Formula & Symmetry & Functional & Formation energy from the elements [eV per atom] \\
\hline
PtBiTe & P2$_1$/m & r²SCAN+D4 & -0.34 \\
La2Ir2O & Fd-3m & DFT (r2SCAN) & -1.58 \\